{"formula": "AuBe5-type UNi5", "case": "U_Ni^{0} defect (6-fold site), 24-atom cell, Ni-rich growth conditions", "xc": "r2SCAN-L", "remark": "doubtful: it includes the strain energy of another functional's geometry", "formation enthalpy [eV]": 3.34}
{"formula": "trigonal In2 P1 Sb1", "sg": "No. 156", "case": "V_P^{0} defect (site 1 of 3), pure-element reservoirs, 36-atom supercell", "xc": "PBEsol", "formation enthalpy [eV]": 1.72}
{"formula": "cubic Ca6 Nb1 O8", "sg": "No. 225", "case": "V_O^{0} defect (5-fold site), pure-element reservoirs, 30-atom supercell", "xc": "SevenNet-l3i5 (machine-learned potential)", "formation enthalpy [eV]": 5.98}
{"formula": "tetragonal Al1 Pt6 Ta1", "sg": "No. 123", "case": "V_Al^{0} defect, pure-element reservoirs, 32-atom supercell", "xc": "r2SCAN", "formation enthalpy [eV]": 2.60}
{"formula": "tetragonal Ga1 Sb1 Zr4", "sg": "No. 124", "case": "V_Sb^{0} defect, pure-element reservoirs, 24-atom supercell", "xc": "PET-MAD-S 1.6 (machine-learned potential)", "formation enthalpy [eV]": 2.22}
{"formula": "ScCuSnS3", "sg": "Cmc21", "case": "neutral Sn vacancy, 36-atom cell, from the pure elements", "xc": "LDA", "remark": "doubtful: it includes the strain energy of another functional's geometry", "formation enthalpy [eV]": 1.44}
{"formula": "tetragonal Al7 Cu1", "sg": "No. 123", "case": "V_Al^{0} defect (site 1 of 4), 32-atom cell, Al-rich growth conditions", "xc": "SG4", "remark": "doubtful: it includes the strain energy of another functional's geometry", "formation enthalpy [eV]": 0.90}
{"formula": "monoclinic In8 P5 Sb3", "sg": "No. 6", "case": "O_i^{0} defect, pure-element reservoirs, 32-atom supercell", "xc": "SCAN+rVV10", "remark": "doubtful: it includes the strain energy of another functional's geometry", "formation enthalpy [eV]": -2.09}
{"formula": "monoclinic C1 Ge9", "sg": "No. 8", "case": "H_i^{0} defect, 30-atom cell, Ge-rich growth conditions", "xc": "HSE06", "remark": "doubtful: it includes the strain energy of another functional's geometry", "formation enthalpy [eV]": -0.71}
{"formula": "trigonal Cd8 S1 Se7", "sg": "No. 156", "case": "V_Cd^{0} defect (site 8 of 8), pure-element reservoirs, 48-atom supercell", "xc": "MS2", "remark": "doubtful: it includes the strain energy of another functional's geometry", "formation enthalpy [eV]": 3.96}
{"formula": "tetragonal GeS2", "sg": "No. 122", "case": "Xe_i^{0} defect, 30-atom cell, Ge-rich growth conditions", "xc": "PET-OMat-S (machine-learned potential)", "formation enthalpy [eV]": 2.80}
{"formula": "monoclinic Cd1 O4 Sn1 Zn2", "sg": "No. 6", "case": "Cd_Zn^{0} defect (site 2 of 2), pure-element reservoirs, 32-atom supercell", "xc": "r2SCAN+D3(BJ)-ATM", "remark": "doubtful: a label or description may not fit the structure that was computed", "formation enthalpy [eV]": 0.98}
{"formula": "W3VS4Se4", "sg": "P3m1", "case": "neutral Se-on-S antisite (site 3 of 4), 36-atom cell, from the pure elements", "xc": "r2SCAN+D3(BJ)", "formation enthalpy [eV]": 0.51}
{"formula": "tetragonal La2 Mg1 Ni4 Sb3", "sg": "No. 115", "case": "Mg_Sb^{0} defect (5-fold site), pure-element reservoirs, 30-atom supercell", "xc": "PET-OMat-S (machine-learned potential)", "formation enthalpy [eV]": 2.01}
{"formula": "orthorhombic F8 Mn3 Zn1", "sg": "No. 21", "case": "V_F^{0} defect (site 3 of 3), pure-element reservoirs, 36-atom supercell", "xc": "PBEsol", "remark": "not the ground state", "formation enthalpy [eV]": 4.76}
{"formula": "double perovskite Cs2NaInBr6", "case": "V_Br^{0} defect, pure-element reservoirs, 30-atom supercell", "xc": "MACE-MPA-0+D3(BJ) (machine-learned potential)", "formation enthalpy [eV]": 2.36}